formula, system, functional, remark, result
SiO2 (amorphous), "reaction Si-O + H2O → Si-OH + H-O of one molecule with one Si-O bond, breaking one 1.63 Å bond, chosen for its low saddle-point energy, between an attacked Si with 4 O ligands and a leaving O linking 2 Si at an angle of 117°", r2SCAN on r2SCAN+rVV10 geometries, "barely checked against measurements; a learned potential made the glass; probably about 0.2 eV too low, to judge by coupled cluster on molecules; the attacked bond doesn't fully break", relative TS energy ΔE_TS (w.r.t. the gas-phase reactant and guest-free glass) 0.55 eV; activation energy relative to the molecule's lowest-energy state next to the bond 0.79 eV
amorphous Si3N4 with 4.3 NH2 and 4.3 NH per nm², "reaction [CH3O3S]* + MoO2Cl2 → Cl* + [CH3O3S]MoO2Cl at a full inhibitor layer of methanesulfonic acid (bound by MeSO3H + NH2* → CH3SO3* + NH3; 3.4 per nm²), 1.16 nm² cell", optB88-vdW//r2SCAN+rVV10, "not checked against measurements; from a constrained structure, not a true saddle; its edge-sharing tetrahedra may be unusually reactive; one patch of a glass that a learned potential made; the slab has a lower form", E_TS relative to the separated reactants 1.60 eV; activation barrier from the adsorbed state 2.41 eV
amorphous Al2O3 with 7.2 OH/nm², "reaction C5HF6O2* + H2 → Hhfac + H* at a full inhibitor layer of hexafluoroacetylacetone (enol) (bound by Hhfac + OH* → C5HO2F6* + H2O; 2.7 per nm²), 1.11 nm² supercell", optB88-vdW//r2SCAN+rVV10, r2SCAN+rVV10 missed its lab check on layers' densities and losses; one patch of a glass that a learned potential made; the slab has a lower form, E_TS relative to the separated reactants 1.72 eV; largest barrier from any local minimum along the path 1.62 eV; ΔE_r for forming the adsorbed products from the non-interacting reactants 1.69 eV; E(separated products) − E(separated reactants) 2.46 eV; energy of desorption of the volatile product 0.77 eV
bare Ru(0001) slab, "reaction Ru(EtCp)(NC4H4) → Ru(EtCp)* + NC4H4* (Ru(EtCp)(NC4H4) = (ethylcyclopentadienyl)(pyrrolyl)ruthenium) at a full inhibitor layer of butanethiol (bound by BuSH → C4H9S* + ½ H2; 5.7 per nm²), 1.57 nm² supercell", rev-vdW-DF2//r2SCAN+rVV10, "not checked against measurements; from a constrained structure, not a true saddle; the inhibitors move aside, over an unknown barrier", "E_TS relative to the separated reactants 5.58 eV; activation barrier from the adsorbed state 6.03 eV; E_TS(inhibited) − E_TS(uninhibited), each at its best site 8.75 eV"
bare TiN(100) surface, "reaction [C4H7O]* + Ru(PhEt)(Et-chd) → [C4H7O]Ru(PhEt)* + Et-chd (Ru(PhEt)(Et-chd) = (1-ethyl-1,4-cyclohexadiene)(ethylbenzene)ruthenium) at a full inhibitor layer of butanal (bound by butanal → C4H7O* + ½ H2; 5.6 per nm²), 1.78 nm² supercell", rev-vdW-DF2//r2SCAN+rVV10, "not checked against measurements; from a constrained structure, not a true saddle", E_TS relative to the separated reactants 4.82 eV
amorphous HfO2 with 6.7 OH/nm², "reaction HfCl4 → HfCl3* + Cl* at a full inhibitor layer of butylphosphonic acid (bound by BuPO3H2 + OH* → PC4H10O3* + H2O; 3.3 per nm²), less one molecule per cell,, 1.19 nm² supercell", r2SCAN+rVV10, not checked against measurements; an unconfirmed saddle; one patch of a glass that a learned potential made, "E_TS relative to the separated reactants -1.72 eV; activation barrier from the adsorbed state 0.12 eV; E_TS(inhibited) − E_TS(uninhibited), each at its best site 0.55 eV"
bare W(110), "reaction Mo(CO)6 → Mo(CO)5* + CO* at a full inhibitor layer of benzenethiol (bound by PhSH → C6H5* + S* + ½ H2; 2.0 per nm²), 1.48 nm² cell", r2SCAN+rVV10, not checked against measurements, "E_TS relative to the separated reactants 0.60 eV; activation barrier from the adsorbed state 1.21 eV; E_TS(inhibited) − E_TS(uninhibited), each at its best site 6.21 eV; ΔE_r for forming the adsorbed products from the non-interacting reactants -1.49 eV"
bare Cu(111) slab, "reaction Ru(dmbd)(CO)3 → Ru(dmbd)(CO)2* + CO* (Ru(dmbd)(CO)3 = tricarbonyl(2,3-dimethylbutadiene)ruthenium) at a full inhibitor layer of butanethiol (bound by BuSH → C4H9S* + ½ H2; 6.1 per nm²), less one molecule per cell,, 1.48 nm² supercell", r2SCAN+rVV10, "not checked against measurements; a higher saddle may lie on the way; the inhibitors move aside, over an unknown barrier; the top may be a constrained point on the way into the layer", E_TS relative to the separated reactants 1.97 eV